Calculated properties

a free-standing (100) film of 6 cation layers cut from antipolar orthorhombic (Pbca) HfO2, indexed on a 10.0 × 5.2 × 5.0 Å cell, with 2 × (O replaced by 2 F) on each face per 26 Å² cell
functional: one-shot HSE06 on r²SCAN+rVV10 orbitals and geometries
remark: this method missed its lab check; the k-mesh can miss a band edge
ionisation potential from the bulk valence band maximum averaged over the two faces: 8.65 eV